Simulation summary

Compound & Space group & Case & Functional & Remark & Result \\
\hline
hafnon (HfSiO4) & - & Al on the Si site paired with Al on the Si site, charge -1, spin 1/2, about Cs symmetry, nucleus: Hf with 8 O at 2.09 to 2.33 Å, 2.33 Å from the atom with the most spin & DD-PBE0 on HSE06 geometries & this charge is never the stable one; the isotropic part lacks core polarization & isotropic hyperfine coupling constant of ¹⁷⁷Hf -10.6 MHz; ¹⁷⁷Hf dipolar HFC A_dip (A∥ = A_iso + 2A_dip) -0.52 MHz \\
monoclinic HfO2 & - & Ba on the Hf site paired with F on the O site, charge 0, spin 1/2, on the O site with 3 Hf at a mean 2.08 Å, about C1 symmetry, nucleus: O with 3 Hf at 2.05 to 2.11 Å, 2.66 Å from the atom with the most spin & DD-PBE0 on HSE06 geometries & this charge is never the stable one & isotropic hyperfine parameter a for ¹⁷O -5.94 MHz; uniaxial hyperfine constant b of the oxygen-17 nucleus (A∥ = a + 2b) -4.17 MHz; ¹⁷O quadrupole coupling constant -0.69 MHz; Voronoi spin population of the atom 0.023 electrons \\
Ru & P63/mmc & Ar migration by the interstitial mechanism, in the slowest direction, along [001] & r²SCAN+rVV10 + harmonic transition-state theory on rescaled r²SCAN geometries and vibrations & not checked against measurements; the small cell strains the interstitial, raising its energy; the small cell strains the saddle, raising its energy; most of the impurity would be trapped at vacancies, so a measured diffusivity would be lower & log₁₀[D(100 °C)/(m² s⁻¹)] -20.4; log₁₀[D(400 °C)/(m² s⁻¹)] -14.1; log₁₀[D(800 °C)/(m² s⁻¹)] -11.2; effective activation energy of diffusivity, −kB d(ln D)/d(1/T), at 400 °C 1.04 eV; log10 of the diffusion pre-exponential factor D0 (m²/s) at 400 °C -6.3 \\
Hf-substituted wurtzite Al0.75Sc0.25N (cation-site fraction 6.25%) with compensating cation vacancies (cation-site fraction 2.08%) & - & uniform switching path through layered-hexagonal, (0001) film, ε_biax = -2%, one quasirandom Al32Sc12Hf3N48 cell & r2SCAN & the same calculation in r2SCAN+rVV10 missed its lab check; real films switch at far lower fields & homogeneous-switching coercive field from the path's steepest slope, forward 28.3 MV/cm; intrinsic switching field from the maximum slope of the energy path, backward 28.0 MV/cm \\
Si-I & - & substitutional Pt dopant paired with a substitutional S dopant, charge 0, spin 1, about C3v symmetry, nucleus: S with 3 Si at 2.32 Å and 1 Pt at 2.42 Å, part of the defect, 2.42 Å from the atom with the most spin & PBEsol on HSE06 geometries & the ground state is unsure; a mean over unlike nuclei or directions; not a gapped ground state in this method; sensitive to the k-mesh; rough, as it's sensitive to the k-mesh; the isotropic part lacks core polarization & isotropic hyperfine parameter a for ³³S 58.0 MHz; ³³S axial hyperfine coupling constant b (where A∥ = a + 2b) -0.02 MHz \\
zinc-blende BN & - & Ti on the B site, charge 0, spin 1/2, about D2d symmetry, nucleus: Ti with 4 N at 1.85 Å, part of the defect and with the most spin & PBEsol on HSE06 geometries & transition-metal guests' couplings missed their lab check; much of the isotropic part may be the PAW potential's error; the orbital term is left out, and may be large & ⁴⁷Ti Fermi contact term a_iso 25.7 MHz \\
amorphous In-Ga-Zn oxide (In:Ga:Zn = 10:1:1) & - & Zn atom (bonded to 4 O; to 5 O without the defect; 3.32 Å from the defect) at an O vacancy holding one H (charge +1; as H on metal; the missing O was bonded to 3 In and 1 Zn; nearest metals In at 2.2 Å, In at 2.3 Å, Zn at 2.7 Å, In at 2.7 Å and Zn at 3.6 Å) & r2SCAN & such values missed their lab check; a learned potential made the glass; the sign means little, as η is near 1 & ⁶⁷Zn quadrupole coupling constant (C_Q) 20.6 MHz; ηQ 0.92 \\
a shorted capacitor of polar (Pca21) Hf0.5Zr0.5O2 (001) between W(110) electrodes & - & 8 cation planes thick, ordered alloy, bcc W strained to fit the film, abrupt single-domain model, polarization counted from cubic fluorite, with Sr in place of all the outermost cations and 1 O removed for each outermost cation at its top interface & LDA on r²SCAN+rVV10 geometries & not checked against measurements; an energy is sensitive to the k-mesh & energy asymmetry between the polar states, E(Pup) − E(P_down) -0.02 J/m2 \\
extra nickel atom in phosphosilicate glass with a 1:8 P-to-Si ratio & - & energetically preferred site of each cell, arithmetic mean over cells & r2SCAN & not checked against measurements; the glass is a bond-switching model & double donor level (2+/+) above Ev 1.56 eV; donor level (+/0) above Ev 3.36 eV; acceptor level (0/−) above Ev 3.97 eV \\
aqueous cleavage of the Ge-Ge bond of GeH2-Ge on an edge of a ten-atom cage cut from germanium and capped with H, as on a (100) face (a cluster model of germanium) by HF & - & extra explicit H2O: 3, etchant: 1 mol/L, pathway: direct, no adduct & r²SCAN-D4/SMD//B3LYP-D4 & this method missed its lab check; ωB97M-V's barriers for Ge and SiGe are far above those from measured etch rates & Δ‡G at 25 °C (greatest increase from the reactants or any preceding local minimum) 155.4 kJ/mol; log10 of the per-bond transition state theory rate in s⁻¹ at 25 °C in 1 M etchant -14.4 \\
bare monoclinic ZrO2(001) & - & etch step F2(g) → 2 F (each on 2 Zr), with the surface's Zr-O and O-O formed, and Zr-O parted (F2 breaking its F-F bond), 1.07 nm² cell & r²SCAN+rVV10 & other bonds change too; the surface is metastable, as it has a lower form & zero-point energy correction to the reaction energy, from separated reactants to product 0.07 eV \\
α-cristobalite SiO2(101) with 4.9 single Si-OH groups per nm² & - & reaction O-Sb(OEt)2* + Sb(SiMe3)3 → O-Sb(OEt)(Sb(SiMe3)2)* + SiMe3(OEt) (ligand swap with a co-reactant; following O-H* + Sb(OEt)3 → O-Sb(OEt)2* + EtOH; the grafted Sb is bonded to one O of the surface), 1.63 nm² supercell & HSE06-D3(BJ)//r²SCAN+rVV10 & not checked against measurements; includes a rearrangement after desorption & ΔE‡_overall, largest rise from any state to a subsequent one, desorption step included 1.36 eV \\
interstitial K in amorphous NbN & - & seeded in the largest open-volume sites and relaxed, site-averaged & RPBE on r²SCAN geometries & the same calculation in r2SCAN missed its lab check; a learned potential made the glass; some hops end in hardly any well; the glass settled further at some sites; single hops understate the barrier to diffusion & lowest hopping barrier (single jump) 3.32 eV; E_sol at the TS of the minimum-barrier hop (vs. bulk K) 6.00 eV \\
Ge-Si bond breaking by OH⁻(aq) in SiGe modeled as a GeH2(SiH3)-SiH3 cluster & - & microsolvated with 1 extra H2O, 1 mol·L⁻¹ etchant, adduct-free direct route & LC-ωPBE-D3(BJ)/SMD//B3LYP-D4 & this method missed its lab check; with so few waters the barrier may be far off; ωB97M-V's barriers for Ge and SiGe are far above those from measured etch rates & Δ‡G at 25 °C (greatest increase from the reactants or any preceding local minimum) 105.6 kJ/mol; log10 of the per-bond transition state theory rate in s⁻¹ at 25 °C in 1 M etchant -5.7 \\
the reaction Si3H8* → SiH3SiH2* + SiH3* on Si-terminated PtSi(011) (axes b < a < c) precovered with 6.3 Cl per nm² & - & 1.58 nm² cell & RPBE//rev-vdW-DF2 & - & ETS − E(gas-phase reactant) 3.15 eV \\
the gas-phase ligand exchange WBr5 + BCl3 → WBr4Cl + BBrCl2 & - & - & ωB97M-V//ωB97X-D3(BJ) & not checked against measurements; strong spin-orbit coupling is left out & relative enthalpy of the transition state at 298 K, doublet path, step 2/2, versus separated reactants 14.7 kJ/mol \\
Pd2In & Pnma & orientation-averaged, single crystal, diffuse surface scattering (p = 0) & RPBE + a Boltzmann size-effect model & not checked against measurements; its bulk resistivity comes from a calculation that missed its lab check & ρ_film (5 nm, 295 K) 33.2 uOhm cm; ρ_film (10 nm, 295 K) 25.0 uOhm cm; ρ_film (20 nm, 295 K) 20.5 uOhm cm; ρ_film (50 nm, 295 K) 17.8 uOhm cm \\
a-GaZnO (Ga:Zn = 1:5) & - & H atom (neighbours Zn at 1.57 Å (which has 3 O), Zn at 1.67 Å (3 O); nearest O at 2.54 and 2.67 Å) at interstitial H (charge -1; as H on metal; nearest metals Zn at 1.6 Å, Zn at 1.7 Å, Zn at 2.8 Å, Zn at 3.1 Å and Zn at 3.2 Å) & LAK on r²SCAN geometries & such values missed their lab check, which had only other elements; a learned potential made the glass; usually not the lowest form at this charge; includes a lasting rearrangement of the glass & NQCC C_Q for ²H 0.089 MHz; ηQ 0.27 \\
Si2CN4 & Aea2 & Nb on the Si site & HSE06 & a further charge may be stable; this method missed its lab check & highest stable defect charge state 1 e \\
reaction in which HO2⁻ in water oxidizes the silicon–silicon bond of the Si model cluster Si(SiH3)F2-SiH3 & - & 1 further explicit water, etchant at 1 mol/L, an alternative to the lowest path found, multistep oxidation & r²SCAN-D4/SMD//B3LYP-D4 & this method missed its lab check; rough, as a constrained structure stands in for a saddle; with so few waters the barrier may be far off & Δ‡G at 25 °C (greatest increase from the reactants or any preceding local minimum) 22.9 kJ/mol \\
the aqueous cleavage of the Si-N bond of Si(OH)3-N(CH3)SiH3 (a cluster model of SiCN) by water & - & 3 further explicit waters, in pure water, associative path & ωB97M-V/SMD//B3LYP-D4 & this method missed its lab check; ωB97M-V's Si-N barriers are far below those from measured etch rates & Δ‡G at 25 °C (greatest increase from the reactants or any preceding local minimum) 80.6 kJ/mol; log₁₀(k_TST/s⁻¹) per bond (pure H₂O, 25 °C) -1.3 \\
rutile GeO2 & - & Fe on the Ge site, spin magnetic moments of 3 and 2 μB in charge states +1 and 0, respectively & HISS & - & generalised configuration coordinate offset ΔQ between the +1 and 0 charge states 1.05 amu^½ Å; maximum atomic displacement between charge states +1 and 0 0.05 Å \\
glassy ZnSnO3 & - & one Ne atom & PBE0-D3(BJ) on r²SCAN+rVV10 geometries & not checked against measurements; a learned potential made the glass; in some cells the energy may include a settling of the glass, or the gas only turns or shifts at the saddle & energy barrier for permeation from the gas phase to the highest saddle point on the most favourable path through the glass, median across 3 simulation cells 2.42 eV \\
clean Mo(110) surface & - & band of the rock of CH3 bonded to Pt (the lower in wavenumber of 2 such; one mode per cell) at the reacting site after the step Pt(MeCp)Me3 → Pt(MeCp)Me2* + Me*, 1.1 nm² surface cell & PBEsol & such values missed their lab check in r2SCAN+rVV10; other bonds also changed, which the equation doesn't show; the product may have lower forms & harmonic vibrational frequency 673 cm⁻¹ \\